Simulation summary

Formula	Space group	Theory	Volume [Å³/atom]
Y₃LuZr₂P₆	#38	r2SCAN+SOC	21